DFT results

formula  symmetry  system  method  remark  result
boron carbide (B₁₃C₂)  -  -  WC  -  density of electronic states g(E) within roughly 0.4 eV on either side of the Fermi level 0.223 states/eV per atom
FeCo3Pt4  I4/mmm  Ir substituting for Co (next to 4 Co and 8 Pt), 1 in 12  TM  doubtful: it includes the strain energy of another functional's geometry  ΔE_sub 0.48 eV
BaZn₂AlGe  I4mm, no. 107  -  DFT (r2SCAN)  -  length of lattice vector a 4.499 Å; unit-cell edge length c 10.87 Å; D_calc 5.552 g/cm^3; avg. NN distance rNN 2.792 Å; shortest interatomic distance 2.631 Å
MgY₂SiO₆  R3̄, no. 148  neutral missing Si atom (v_Si), 40-atom supercell  DFT (PBEsol)  -  calculated widest DOS gap near the Fermi level EF 4.753 eV; calculated gap between the highest occupied and lowest unoccupied levels 0.000 eV
CdGa2SnAs4  I-42m  Pb substituting for Sn, 1 in 5  r2SCAN+rVV10  doubtful: it includes the strain energy of another functional's geometry  ΔE_sub 0.67 eV
MnNiN₂ (110)  I4̄2d, no. 122  film thickness 4.5 Å  r2SCAN+rVV10  -  surface energy per unit area 1.79 J m-2
chalcopyrite CdSiAs₂  I4̄2d, no. 122  substitutional Fe impurity at the Si site (Fe_Si), doped with 25% iron  PBEsol+U  -  net magnetic moment of the simulation cell (spin only) 4 Bohr magnetons; highest spin moment of any atom 3.545 Bohr magnetons
Ti₃IrRh₂  P4/mmm, no. 123  substitutional Mg impurity at the Ti site (Mg_Ti) (next to 4 Ir, 4 Rh and 4 Ti), site fraction 1/12  HSEsol  -  density of electronic states g(E) within roughly 0.4 eV on either side of the Fermi level 0.606 states/eV per atom
SrNiSi3  I4mm  (100) surface, 10.4 Å film  DFT-LDA  -  electron work function 3.89 eV
Cu2CoSiO5  C2/m  Fe substituting for Co, 1 in 4  B3PW91  doubtful: the run may have ended in a false, metastable or unconverged electronic or spin state  calculated widest DOS gap near the Fermi level EF 1.418 eV; net magnetic moment of the simulation cell (spin only) 13 Bohr magnetons
KNaPH (112̄0)  P3m1, no. 156  film thickness 9.9 Å  DFT-LDA  -  EA 2.50 eV
HfFeZn₄  F4̄3m, no. 216  substitutional Ti impurity at the Hf site (Ti_Hf), site fraction 1/4  hybrid DFT (HSE06)  doubtful: a missing or small moment may come from starting with too little spin, or none  calculated widest DOS gap near the Fermi level EF 0.373 eV; calculated gap between the highest occupied and lowest unoccupied levels 0.373 eV